{"formula": "rhombohedral Al3 Ga1 Se6", "sg": "#148", "xc": "PBEsol", "formation energy [eV/atom]": -0.70}
{"formula": "monoclinic ZrO2 (zirconium oxide)", "sg": "#12", "xc": "PBE", "density [g/cm³]": 4.523, "mean distance to the nearest neighbour [Å]": 2.014, "lattice constant a [Å]": 13.32, "lattice constant b [Å]": 4.006, "lattice constant c [Å]": 7.096, "β of the conventional cell [°]": 107.1, "measured": "ZrO2 (phase not stated): density = 6.1 g/cm³ (ceramic, approximate value)"}